Computed values

amorphous SiO2 with 4.1 OH per nm², carrying the product of O-H* + Mo(cht)(CO)3 → O-Mo(CO)3(cht·H)*, reaction Mo(CO)3(cht·H)* + H2 → MoH(CO)3* + cht·H2, at a gas pressure of 10 Pa, in a 1.45 nm² simulation cell
functional: transition-state theory on optB88-vdW//r2SCAN+rVV10
remark: not checked against measurements; one patch of a glass that a learned potential made; the slab has a lower form
log10 of the net rate per site in s⁻¹, ignoring competing reactions (150 °C): -10.4
log10 of the net rate per site in s⁻¹, ignoring competing reactions (250 °C): -7.9
log10 of the net rate per site in s⁻¹, ignoring competing reactions (350 °C): -6.3
log10 of the net rate per site in s⁻¹, ignoring competing reactions (450 °C): -5.1

clean Cu(111), reaction TaCl5 → TaCl4* + Cl* at a full inhibitor layer of aniline (bound by aniline → C6H6N* + ½ H2; 5.4 per nm²), less one molecule per cell,, at a gas pressure of 10 Pa, in a 1.48 nm² simulation cell
functional: transition-state theory on rev-vdW-DF2//r2SCAN+rVV10
remark: not checked against measurements; from a constrained structure, not a true saddle; the product can fall back, so it assumes a further step that takes 1 s; the top may be a constrained point on the way into the layer; with estimated vibrations
log10 of the net rate per site in s⁻¹, ignoring competing reactions (250 °C): -30.7
log10 of the net rate per site in s⁻¹, ignoring competing reactions (400 °C): -26.7
log10 of the net rate per site in s⁻¹, ignoring competing reactions (550 °C): -24.1

clean Ru(0001), reaction Ru(tmm)(CO)3 → Ru(tmm)(CO)2* + CO* (Ru(tmm)(CO)3 = tricarbonyl(trimethylenemethane)ruthenium) at a full inhibitor layer of butylamine (bound by BuNH2 → C4H10N* + ½ H2; 2.5 per nm²), at a gas pressure of 10 Pa, in a 1.57 nm² simulation cell
functional: transition-state theory on rev-vdW-DF2//r2SCAN+rVV10
remark: not checked against measurements; from a constrained structure, not a true saddle; the inhibitors move aside, over an unknown barrier; the rate leaves out the wait in a deeper state, so may be far too fast; the top may be a constrained point on the way into the layer; with estimated vibrations
log10 of the net rate per site in s⁻¹, ignoring competing reactions (150 °C): -8.9
log10 of the net rate per site in s⁻¹, ignoring competing reactions (250 °C): -7.4
log10 of the net rate per site in s⁻¹, ignoring competing reactions (350 °C): -6.3

amorphous Al$_{2}$O$_{3}$ with 7.2 OH/nm², reaction [C4H9O3P]H* + Hf(NMe2)4 → [C4H9O3P]Hf(NMe2)3* + HNMe2 (Hf(NMe2)4 = tetrakis(dimethylamido)hafnium) at a full inhibitor layer of butylphosphonic acid (bound by BuPO3H2 + OH* → PC4H10O3* + H2O; 5.4 per nm²), at a gas pressure of 10 Pa, in a 1.11 nm² simulation cell
functional: transition-state theory on rev-vdW-DF2//r2SCAN+rVV10
remark: not checked against measurements; a chelated product may be lower; a product has no bond to the surface, and might desorb; from a constrained structure, not a true saddle; one patch of a glass that a learned potential made; other bonds change too; the reference layer relaxed to a lower form; the slab has a lower form; the top may be a constrained point on the way into the layer; with estimated vibrations
log10 of the net rate per site in s⁻¹, ignoring competing reactions (150 °C): -12.8
log10 of the net rate per site in s⁻¹, ignoring competing reactions (250 °C): -11.4
log10 of the net rate per site in s⁻¹, ignoring competing reactions (350 °C): -10.4

clean W(110), reaction MoF6 → MoF6* (between the inhibitors) at a full inhibitor layer of acetylacetone (enol) (bound by Hacac → C5H7O2* + ½ H2; 2.7 per nm²), at a gas pressure of 10 Pa, in a 1.48 nm² simulation cell
functional: transition-state theory on rev-vdW-DF2//r2SCAN+rVV10
remark: not checked against measurements; each molecule is taken to wait as the bound ion; from a constrained structure, not a true saddle; the adsorbed precursor is ionized, so this holds only at about one per cell; the inhibitors move aside, over an unknown barrier; the product can fall back, so it assumes a further step that takes 1 s; the top may be a constrained point on the way into the layer; with estimated vibrations
log10 of the net rate per site in s⁻¹, ignoring competing reactions (250 °C): -2.6
log10 of the net rate per site in s⁻¹, ignoring competing reactions (400 °C): -4.9
log10 of the net rate per site in s⁻¹, ignoring competing reactions (550 °C): -6.3

hydroxylated monoclinic ZrO$_{2}$ ($\bar{1}$11) surface with a bridging OH density of 4.5 nm⁻², reaction C4H12NOSi* + H* → C4H13NOSi at a full inhibitor layer of bis(dimethylamino)dimethylsilane (bound by SiMe2(NMe2)2 + H* → SiC4H12N* + C2H7N; 2.3 per nm²), 1.33 nm² surface unit cell
functional: transition-state theory on optB88-vdW//r2SCAN+rVV10
remark: r2SCAN+rVV10 missed its lab check on layers' densities and losses
log10 of the net rate per site in s⁻¹, ignoring competing reactions (150 °C): -7.7
log10 of the net rate per site in s⁻¹, ignoring competing reactions (250 °C): -2.3
log10 of the net rate per site in s⁻¹, ignoring competing reactions (350 °C): 1.4
log10 of the net rate per site in s⁻¹, ignoring competing reactions (450 °C): 4.0

amorphous Si$_{3}$N$_{4}$ surface with 4.3 NH$_{2}$ nm⁻² and 4.3 NH nm⁻², reaction N-H* + Hf(NEtMe)4 → N-Hf(NEtMe)3* + HNEtMe (Hf(NEtMe)4 = tetrakis(ethylmethylamido)hafnium) at a full inhibitor layer of acetic acid (bound by AcOH + NH2* → C2H3O2* + NH3; 4.3 per nm²), less one molecule per cell,, at a gas pressure of 10 Pa, in a 1.16 nm² simulation cell
functional: transition-state theory on ωB97M-V//r2SCAN+rVV10
remark: not checked against measurements; crowded by its periodic images; its edge-sharing tetrahedra may be unusually reactive; one patch of a glass that a learned potential made; the slab has a lower form; with estimated vibrations
log10 of the net rate per site in s⁻¹, ignoring competing reactions (150 °C): -5.9
log10 of the net rate per site in s⁻¹, ignoring competing reactions (250 °C): -5.8
log10 of the net rate per site in s⁻¹, ignoring competing reactions (350 °C): -5.7

amorphous HfO2 with 6.7 OH per nm², reaction [C4H10O3P]H* + HfI4 → [C4H10O3P]HfI3* + HI at a full inhibitor layer of butylphosphonic acid (bound by BuPO3H2 + OH* → PC4H10O3* + H2O; 3.3 per nm²), 1.19 nm² cell, gas at 10 Pa
functional: transition-state theory on rev-vdW-DF2//r2SCAN+rVV10
remark: not checked against measurements; from a constrained structure, not a true saddle; one patch of a glass that a learned potential made; the top may be a constrained point on the way into the layer; with estimated vibrations
log10 of the net rate per site in s⁻¹, ignoring competing reactions (150 °C): -1.2
log10 of the net rate per site in s⁻¹, ignoring competing reactions (250 °C): -1.3
log10 of the net rate per site in s⁻¹, ignoring competing reactions (350 °C): -1.4

native copper oxide modeled as Cu$_{2}$O(100) with 5.6 bridging OH nm⁻², reaction O-H* + MoO2Br2 → O-MoO2Br* + HBr, at a gas pressure of 10 Pa, in a 1.43 nm² simulation cell
functional: transition-state theory on r2SCAN+rVV10
remark: this method missed its lab check on sticking probabilities; an electron probably moves on adsorption; the path was followed in a higher electronic state
log10 of the net rate per site in s⁻¹, ignoring competing reactions (150 °C): 3.8
log10 of the net rate per site in s⁻¹, ignoring competing reactions (250 °C): 4.1
log10 of the net rate per site in s⁻¹, ignoring competing reactions (350 °C): 4.0
log10 of the net rate per site in s⁻¹, ignoring competing reactions (450 °C): 3.7

amorphous TiO2 with 4.1 OH per nm², reaction O-H* + Ti(NMe2)4 → O-Ti(NMe2)3* + HNMe2 (Ti(NMe2)4 = tetrakis(dimethylamido)titanium) at a full inhibitor layer of bis(dimethylamino)dimethylsilane (bound by SiMe2(NMe2)2 + H* → SiC4H12N* + C2H7N; 2.0 per nm²), less one molecule per cell,, 1.46 nm² cell, gas at 10 Pa
functional: transition-state theory on r2SCAN+rVV10
remark: not checked against measurements; an unconfirmed saddle; one patch of a glass that a learned potential made; with estimated vibrations
log10 of the net rate per site in s⁻¹, ignoring competing reactions (150 °C): -0.1
log10 of the net rate per site in s⁻¹, ignoring competing reactions (250 °C): -1.5
log10 of the net rate per site in s⁻¹, ignoring competing reactions (350 °C): -2.4

bare TiN(100) surface, reaction [C6H3N3]H* + RuO4 → [C6H3N3]ORuO2(OH)* at a full inhibitor layer of benzotriazole (bound by benzotriazole → C6H4N3* + ½ H2; 5.0 per nm²), less one molecule per cell,, at a gas pressure of 10 Pa, in a 1.78 nm² simulation cell
functional: transition-state theory on rev-vdW-DF2//r2SCAN+rVV10
remark: not checked against measurements; the adsorbed precursor is ionized, so this holds only at about one per cell; with estimated vibrations
log10 of the net rate per site in s⁻¹, ignoring competing reactions (150 °C): -4.8
log10 of the net rate per site in s⁻¹, ignoring competing reactions (250 °C): -3.8
log10 of the net rate per site in s⁻¹, ignoring competing reactions (350 °C): -3.5